Simulation summary

compound  symmetry  case  theory  remark  result
alpha-alumina  R-3c, no. 167  N substituting for O, charge 0, C2 symmetry, atom: the defect's N, with 4 Al as neighbours  PBEsol at r²SCAN's lattice  -  Einstein wavenumber ν̃_E in the stiffest direction with the remaining atoms held fixed 690 1/cm
gaseous CMe2  -  name: dimethylcarbon  ωB97M-V//ωB97X-D3(BJ)  not checked against measurements  vertical electron detachment energy of the anion 0.34 eV
gaseous In(dmae)  -  name: (2-dimethylaminoethoxo)indium  ωB97M-V without VV10//ωB97X-D3(BJ)  not checked against measurements  rotationally averaged electronic polarisability in the static limit 16.2 Å^3
non-crystalline In–Ga–Zn oxide with [In]:[Ga]:[Zn] = 5:1:6  -  Zn atom (bonded to 4 O; 2.29 Å from the defect) at interstitial H (charge -1; as a hydroxyl; nearest metals Zn at 2.3 Å, Zn at 2.4 Å, Zn at 2.8 Å, Zn at 2.8 Å and In at 2.8 Å)  DFT-r2SCAN  not checked against measurements; a learned potential made the glass; it may ionize in a larger cell; metals trap two of the electrons, and in HSE06 such forms are almost never as stable as charge +1; includes a lasting rearrangement of the glass; without the cell's charged background, about 0.2 eV higher per unit of positive charge; with the core hole its sign may differ  initial-state Zn 1s core-level binding energy shift relative to the Zn average in the defect-free film 0.09 eV; initial-state Zn 1s core-level binding energy shift relative to the same atom in the defect-free structure -0.22 eV
clean Si-Co-Si trilayer-terminated CoSi<sub>2</sub>(111)  -  surface Si atom (bonded to 3 Co and 3 Si, and to N of the adsorbate; level with the adsorbate-free surface's top heavy atom) beside intact adsorbed HNMe2, coverage 0.91 per nm²  PBEsol ΔSCF on r²SCAN+rVV10 geometries  its lab check passed, but had no case like this  Fermi-referenced Si 2p3/2 XPS binding energy calibrated to a single measured peak 99.62 eV; Si 2p3/2 core-level shift with respect to the substrate line 0.04 eV
a shorted capacitor of tetragonal (P4mm) KNbO3 (001) between SrO-ended SrNbO3(001) electrodes  -  17 cation planes thick, ending in NbO2, cubic perovskite SrNbO3 strained to fit the film, abrupt single-domain model  r²SCAN+rVV10  the same calculation in HSE06 missed its lab check; sensitive to the k-mesh; carriers spilled into the film in r2SCAN+rVV10, so barriers and fields reflect a pinned band edge, not the interface; rough, as the potential in the film isn't linear  φ<sub>Bn</sub> at the interface where P points from the electrode into the film -0.48 eV; conduction-band offset from the electrode Fermi level (P toward the interface) -0.38 eV; φ<sub>Bp</sub> at the interface where P points from the electrode into the film 2.44 eV; hole injection barrier at the electrode to which the polarization points 2.34 eV
Al4/Cu(111)  -  lowest form found, unreacted with the surface  DFT-PBEsol  the same calculation in r2SCAN+rVV10 missed its lab check; a larger cell may hold a lower, longer shape  binding energy per atom relative to isolated adatoms (positive = bound) 0.33 eV; energy cost of splitting off one atom as an isolated adatom 0.53 eV; energy per atom above the bulk-metal reference 0.09 eV; binding energy per atom relative to free atoms (positive = bound) 3.72 eV; energy cost of dividing into two surface-bound clusters with 2 and 2 atoms 0.71 eV
(111) surface of germanium with every outermost atom terminated by a single hydrogen atom  -  etch step (*Ge)3Ge(OH) + HF(g) → (*Ge)2GeF(OH) + *GeH (HF breaking the Ge-Ge back bond), 1.25 nm² cell  r²SCAN+rVV10  not checked against measurements; a structure isn't fully relaxed  pre-reaction adsorption energy (negative = favorable) -0.57 eV; reaction energy from separated reactants to product 0.27 eV
gadolinium–gallium co-doped tetragonal Hf<sub>0.5</sub>Zr<sub>0.5</sub>O<sub>2</sub> (P42/nmc), on 6.25% and 6.25% of cation sites respectively, with 3.12% of O sites vacant as compensation  -  stress-free, one quasi-random Hf14Zr14Gd2Ga2O62 cell  DFT (LDA)  not checked against measurements  min(a<sub>pc</sub>, b<sub>pc</sub>, c<sub>pc</sub>) 5.030 angstrom; length of the middle pseudocubic axis 5.063 angstrom; longest pseudocubic lattice constant 5.066 angstrom
Si dangling bond with three Si back-bonds in the near-interface region of Si(001) covered by Al<sub>2</sub>O<sub>3</sub>  -  0.9 Å into the Si from interface 1, the upper (001) face of Si against Al2O3, total charge 0, reaction: Si• + HF → Si-F + H  RPBE  one path at one site in one model; the released atom ends up bonded, not free; not checked against measurements  energy of the final state with respect to the neutral dangling bond plus free HF 0.36 eV; reaction energy referenced to isolated reactants, with the products fully separated 1.13 eV
O vacancy in TaC(001)/m-HfO<sub>2</sub>(001)/TaC(001)  -  4.7 Å from the electrode's outer plane at interface 2, in the monoclinic HfO2, at a site bonded to 3 Hf, 7.5×10¹³ per cm²  DFT-HSE06  one site in one model  number of electrons donated to the metal gate by the defect, Bader partitioning 0.48; shortest distance across the vacancy, Hf-Hf 3.40 angstrom
Si(100)-(2×1):H,NH<sub>2</sub> (one of each per dimer, NH<sub>2</sub> at the same end of every dimer in a row)  -  band of the antisymmetric C-H stretch of CH3 bonded to Si (6 modes per cell) at the reacting site after the step N-H* + SiMe3(NMe2) → N-SiMe3* + HNMe2, 1.2 nm² cell  rev-vdW-DF2  the product may have lower forms  average bond length for the stretching mode 1.103 angstrom
monoclinic zirconia  -  F substituting for O, charge 0, spin 1/2, on the O site with 3 Zr at a mean 2.09 Å, about C1 symmetry, nucleus: Zr with 7 O at 2.03 to 2.29 Å, 3.95 Å from the atom with the most spin  r²SCAN on HSE06 geometries  -  atomic spin population (Voronoi partitioning) 0.032 electrons
dication [Ti(C<sub>5</sub>H<sub>7</sub>O<sub>2</sub>)(OH)(H<sub>2</sub>O)<sub>3</sub>]²⁺ in water  -  octahedral, singlet, ligand bound by 2 carbonyl O; ligand, in any protonation state: acetylacetonate  B3LYP-D4/C-PCM with 12 explicit outer waters  -  mean bond length from Ti to the ligand's carbonyl O 1.957 Å; average Ti–O(hydroxide) bond length 1.746 angstrom; mean Ti–O(aqua) distance 2.070 angstrom; number of hydrogen bonds donated to outer-sphere water molecules 7; number of H-bonds accepted from outer-shell waters 2
a single Ir adatom on graphene  -  unreacted with the surface  r²SCAN+rVV10  this method missed its lab check  adatom adsorption energy vs. free atom, sign chosen so that positive means bound 1.18 eV
the gas-phase ligand exchange TiI4 + TiCl4 → TiClI3 + TiCl3I  -  -  ωB97M-V//ωB97X-D3(BJ)  not checked against measurements  molar reaction enthalpy Δ<sub>r</sub>H at T = 298 K 0.5 kJ/mol; ΔG<sub>rxn</sub> (100 °C, 1 bar) -9.7 kJ/mol; ΔG<sub>rxn</sub> (200 °C, 1 bar) -12.5 kJ/mol; ΔG<sub>rxn</sub> (300 °C, 1 bar) -15.3 kJ/mol; ΔG<sub>rxn</sub> (400 °C, 1 bar) -18.1 kJ/mol
gas-phase dissociation NbEtF4 → NbEtF3 + F  -  -  ωB97M-V//ωB97X-D3(BJ)  not checked against measurements  bond dissociation energy (BDE) at 0 K 5.32 eV
a-SiO<sub>2</sub> functionalized with OH at 4.1 groups/nm²  -  O atom (in C4H11OSi; bonded to C and Si; accepting an H bond from O) of the adsorbed product of the step O-H* + SiMe3(OEt) → O-SiMe2(OEt)* + CH4, coverage 0.69 per nm²  r²SCAN ΔSCF on r²SCAN+rVV10 geometries  its lab check passed, but had no case like this; one small patch, and a learned potential made the glass; the surface is metastable, as it has a lower form; the product may have lower forms  O 1s core ionization energy (relative to the vacuum level of the surface with no adsorbate, calibrated using one experimental peak) 537.95 eV; O 1s core-level shift with respect to the substrate line -0.25 eV; initial-state component of the O 1s binding energy shift with respect to the substrate line -0.14 eV; relaxation contribution to the O 1s chemical shift with respect to the substrate peak -0.11 eV
exit-channel complex of the gas-phase GaF<sub>3</sub> + Si<sub>2</sub>H<sub>6</sub> → GaHF<sub>2</sub> + SiH<sub>3</sub>SiH<sub>2</sub>F ligand exchange  -  singlet  ωB97X-D3(BJ)  -  S − ΣS(free reactants) at 298 K, 1 bar -140.1 J/(mol K); Hirshfeld charge of the first reactant fragment -0.16 e
YCuSb2  P4/nmm  r2SCAN structure  PBEsol + Boltzmann transport with a constant mean free path  the same calculation in r2SCAN missed its lab check; the mean Hall coefficient's sign depends on the scattering that is assumed; so anisotropic that a polycrystal's value can lie far from the mean  low-field ordinary Hall constant at 295 K for a field applied along the a direction (positive if hole-like) 2.27 ×10⁻¹⁰ m³/C; normal Hall coefficient at 295 K in a weak magnetic field parallel to c (negative for n-type conduction) 2.30 ×10⁻¹⁰ m³/C; ordinary Hall effect (OHE) coefficient averaged over orientations at 295 K (weak field, negative for electrons) 2.28 ×10⁻¹⁰ m³/C
CH<sub>2</sub>CCHCCH<sub>2</sub>* on ScSi(010) (Sc/Si termination, cell with c < a < b)  -  -  rev-vdW-DF2  -  sum of net atomic Bader charges over the adsorbate -3.48 e; Δφ on adsorption at 1.16 nm² per adsorbate 0.25 eV; highest harmonic vibrational frequency of the adsorbate 2957 1/cm
Cu2O(100) with 5.6 bridging OH per nm² (a model of copper's native oxide)  -  H2 adsorbed on a full inhibitor layer of acetylacetone (enol) (bound by Hacac + OH* → C5H7O2* + H2O; 2.8 per nm²), 1.43 nm² cell, gas at 10 Pa  transition-state theory on r²SCAN+rVV10  this method missed its lab check on layers' densities and losses  common logarithm of the fraction of sites occupied by the intact molecule at equilibrium at 250 °C, disregarding reactions -7.5
initially bare RuAl(110), after adsorbing 12.0 Br per nm²  -  1.00 nm² cell  r²SCAN+rVV10  a rebuilt layer, which a real surface needn't reach; r2SCAN+rVV10's magnetism here may be an artefact  N<sub>broken</sub> (back bonds, per cell) 6
aluminum  Fm-3m, no. 225  unsupported 2.99-nm-thick nanosheet with (111) faces, made, 13 atomic layers, 300 K, current along [10-1]  PBEsol on rescaled r²SCAN geometries  not checked against measurements  ballistic conductance per unit width at E − E<sub>F</sub> = -0.2 eV 47.7 G₀/nm; ballistic conductance per unit width at E − E<sub>F</sub> = -0.1 eV 45.1 G₀/nm; ballistic conductance per unit width at E − E<sub>F</sub> = +0.1 eV 46.3 G₀/nm; ballistic conductance per unit width at E − E<sub>F</sub> = +0.2 eV 48.5 G₀/nm
Ir  Fm-3m  in shear on (110) along [1-10], other stresses relaxed  DFT-r2SCAN  -  strain energy at 1.4% shear strain 1.7 meV atom⁻¹; strain energy at 3.5% shear strain 10.5 meV atom⁻¹; strain energy at 7% shear strain 41.9 meV atom⁻¹; strain energy at 10.5% shear strain 92.9 meV atom⁻¹
amorphous Ga<sub>2</sub>O<sub>3</sub>  -  O atom (bonded to 3 Ga; 2.32 Å from the defect) at interstitial H (charge +1; as a hydroxyl; nearest metals Ga at 2.4 Å, Ga at 2.6 Å, Ga at 2.6 Å, Ga at 3.1 Å and Ga at 3.4 Å)  DFT-r2SCAN  such values missed their lab check; a learned potential made the glass; includes a lasting rearrangement of the glass  electric quadrupole coupling constant C_Q of the O-17 nucleus 5.73 MHz; η (EFG) 0.12
surface dissociation step AlCl₂I* + * → AlCl₂* + I* on Al/Ir-terminated IrAl(110)  -  -  RPBE//rev-vdW-DF2  -  forward activation barrier from the adsorbed reactant 0.01 eV; energy of the activated complex relative to the reactant in the gas phase -1.56 eV
wurtzite AlN  P63mc  interstitial Ti  DFT-HSE06  a lower state may be missing; less sure for a partly filled d or f shell; the host's gap may be too narrow; this method missed its lab check  charge-state transition level (+/0) referenced to the VBM 4.88 eV; charge-state transition level (+/0) under the CBM 0.71 eV
amorphous TiO<sub>2</sub> with 4.1 OH per 100 Å² of surface  -  (1,3-cyclohexadiene)(p-cymene)ruthenium adsorbed, 1.46 nm² cell  transition-state theory on HSE06-D3(BJ)//r²SCAN+rVV10  not checked against measurements; one patch of a glass that a learned potential made  Arrhenius E<sub>a</sub> for molecular desorption at 250 °C 1.43 eV; log10[k<sub>des</sub>,mol (s⁻¹)] at 150 °C 1.5; log10[k<sub>des</sub>,mol (s⁻¹)] at 250 °C 4.8; log10[k<sub>des</sub>,mol (s⁻¹)] at 350 °C 7.0; log10[k<sub>des</sub>,mol (s⁻¹)] at 450 °C 8.6
uncovered (110) face of tungsten  -  I atom (bonded to 3 W of the surface; one of 2 alike) of reacted SiH2I2 (split into SiH2 (on W) and 2 × I (on W)), coverage 0.88 per nm²  r²SCAN+rVV10  other products may be lower  length of the shortest bond from iodine to surface tungsten 2.80 angstrom; d<sub>max</sub>(I–W) to the surface 2.87 angstrom; vertical distance above the highest heavy atom of the adsorbate-free surface 2.3 angstrom
IGZO  P2/m, no. 10  N–N defect pair (N<sub>O</sub>–N<sub>O</sub>), Ga and Zn ordered in rows, charge +3, spin 1/2, on the O site with 2 Ga and 2 Zn at a mean 1.99 Å and the O site with 1 Ga and 3 In at a mean 2.15 Å, about Cs symmetry, nucleus: N with 1 N at 1.18 Å and 1 In at 2.35 Å, part of the defect and with the most spin  r²SCAN on HSE06 geometries  in a test radical the isotropic part was over 25% off the all-electron value  isotropic hyperfine parameter A<sub>iso</sub> of ¹⁴N 21.2 MHz; ¹⁴N anisotropic hyperfine constant b (A∥ = a + 2b) 27.1 MHz
gas-phase reaction of Ir(acac)(CO)<sub>2</sub> with SiCl<sub>4</sub> to give IrCl(CO)<sub>2</sub> and SiCl<sub>3</sub>OC(CH<sub>3</sub>)(CHC(CH<sub>3</sub>)(O)) by ligand exchange  -  acac: acetylacetonate  ωB97X-D3(BJ)  -  Ir–Cl internuclear separation for the new bond in the first-listed product 2.23 angstrom; Mayer bond order of the first product's new iridium–chlorine bond 0.98; Hirshfeld partial charge on the Ir atom of the first product 0.11 e; r(Si–O) for the bond formed in the second product 1.72 angstrom; second-product Mayer bond order for the newly created Si–O bond 1.65; charge on the silicon centre in the second product by Hirshfeld partitioning 0.38 e